Computed values

According to LAK + Landauer transport, Sc at the Σ = 17 (410)[001] symmetric tilt boundary in face-centered cubic Cu (substitutional (Cu replaced), solute loading 1.26 atoms per nm²) (remark: the same calculation in r2SCAN missed its lab check on pure metals' clean boundaries; may not be converged) has a specific resistance added to the clean boundary's of 0.075 fΩ m², a specific resistance of 0.208 fΩ m², a mean electron reflection probability of 19.1 % and a Landauer conductance per area of 0.9164 ×10¹⁵ S/m².
At the LAK + Landauer transport level, Mo at the Σ11 (113)[1$\bar{1}$0] STGB in fcc Rh (substitutional (Rh replaced), solute loading 2.78 atoms per nm²) (remark: the same calculation in r2SCAN missed its lab check on pure metals' clean boundaries; the solute hardly binds there; the solute's site lies off the boundary plane; may not be converged) shows a specific resistance added to the clean boundary's of 0.094 fΩ m², a specific resistance of 0.280 fΩ m², a mean electron reflection probability of 40.1 % and a Landauer conductance per area of 1.430 ×10¹⁵ S/m².
According to LAK + Landauer transport, O at the Σ9 (114)[1-10] symmetric tilt grain boundary in fcc Ir (substituting for Ir, 0.8 solute atoms per nm²) (remark: the same calculation in r2SCAN missed its lab check on pure metals' clean boundaries; a lower structure may exist; may not be converged) has a specific resistance added to the clean boundary's of 0.032 fΩ m², a specific resistance of 0.601 fΩ m², a mean electron reflection probability of 54.8 % and a Landauer conductance per area of 0.9106 ×10¹⁵ S/m².
At the LAK + Landauer transport level, θ-CuAl$_{2}$ (211) twin boundary with Mo replacing Al (GB solute coverage = 2.71 atoms nm⁻²) (remark: the same calculation in r2SCAN missed its lab check on pure metals' clean boundaries; may include another fault beside the boundary; may not be converged) shows a specific resistance added to the clean boundary's of 0.356 fΩ m², a specific resistance of 1.30 fΩ m², a mean electron reflection probability of 54.9 % and a Landauer conductance per area of 0.4208 ×10¹⁵ S/m².
According to r2SCAN + Landauer transport, Ru impurity at the bcc W Σ9 (114)[1$\bar{1}$0] symmetric tilt GB (substitutional (W replaced), solute loading 2.35 atoms per nm²) (remark: this method missed its lab check on pure metals' clean boundaries; may not be converged) has a specific resistance added to the clean boundary's of 0.11 fΩ m², a specific resistance of 1.44 fΩ m², a mean electron reflection probability of 55.5 % and a Landauer conductance per area of 0.3868 ×10¹⁵ S/m².
According to r2SCAN + Landauer transport, Ti solute at the Al Σ5(210)[001] STGB (fcc) (substitutional (Al replaced), solute loading 2.8 atoms per nm²) (remark: this method missed its lab check on pure metals' clean boundaries; may not be converged) has a specific resistance added to the clean boundary's of 0.272 fΩ m², a specific resistance of 0.709 fΩ m², a mean electron reflection probability of 50.0 % and a Landauer conductance per area of 0.7058 ×10¹⁵ S/m².
According to r2SCAN + Landauer transport, Ru on the Ni site at the (011) twin boundary in MnP-type NiSi (GB solute coverage = 1.51 atoms nm⁻²) (remark: this method missed its lab check on pure metals' clean boundaries; may not be converged) has a specific resistance added to the clean boundary's of 0.18 fΩ m², a specific resistance of 2.02 fΩ m², a mean electron reflection probability of 53.2 % and a Landauer conductance per area of 0.2634 ×10¹⁵ S/m².
At the LAK + Landauer transport level, the Sn-doped (21$\bar{3}$1) twin boundary in hcp Ru (substitutional (Ru replaced), solute loading 3.21 atoms per nm²) (remark: the same calculation in r2SCAN missed its lab check on pure metals' clean boundaries; may not be converged) shows a specific resistance added to the clean boundary's of 0.144 fΩ m², a specific resistance of 0.922 fΩ m², a mean electron reflection probability of 58.3 % and a Landauer conductance per area of 0.6324 ×10¹⁵ S/m².
According to LDA + Landauer transport, substitutional Mn on the Ni site at the Σ5(210)[001] symmetric tilt grain boundary of CsCl-type NiAl (GB solute coverage = 1.36 atoms nm⁻²) (remark: the same calculation in r2SCAN missed its lab check on pure metals' clean boundaries; what a magnetic solute adds depends strongly on the functional; may not be converged) has a specific resistance added to the clean boundary's of 0.142 fΩ m², a specific resistance of 0.916 fΩ m², a mean electron reflection probability of 48.4 % and a Landauer conductance per area of 0.5285 ×10¹⁵ S/m².
At the PBEsol + Landauer transport level, Mg at the Σ7 (321)[-111] symmetric tilt grain boundary in bcc Mo (substituting for Mo, 2.69 solute atoms per nm²) (remark: the same calculation in r2SCAN missed its lab check on pure metals' clean boundaries; may not be converged) shows a specific resistance added to the clean boundary's of 0.179 fΩ m², a specific resistance of 0.918 fΩ m², a mean electron reflection probability of 53.1 % and a Landauer conductance per area of 0.5785 ×10¹⁵ S/m².
According to r2SCAN + Landauer transport, zinc on the Sc sublattice at the Σ5 (310)[001] symmetric tilt grain boundary in L1₂-ordered Al$_{3}$Sc (GB solute coverage = 1.89 atoms nm⁻²) (remark: this method missed its lab check on pure metals' clean boundaries; may not be converged) has a specific resistance added to the clean boundary's of -0.12 fΩ m², a specific resistance of 1.67 fΩ m², a mean electron reflection probability of 49.2 % and a Landauer conductance per area of 0.2944 ×10¹⁵ S/m².
At the PBEsol + Landauer transport level, tungsten replacing aluminum at a Σ9 (221)/[1$\bar{1}$0] symmetrical tilt grain boundary in RuAl with the CsCl structure (GB solute coverage = 1.25 atoms nm⁻²) (remark: the same calculation in r2SCAN missed its lab check on pure metals' clean boundaries; the solute hardly binds there; the solute's site lies off the boundary plane; may not be converged) shows a specific resistance added to the clean boundary's of 0.1 fΩ m², a specific resistance of 0.919 fΩ m², a mean electron reflection probability of 55.9 % and a Landauer conductance per area of 0.6079 ×10¹⁵ S/m².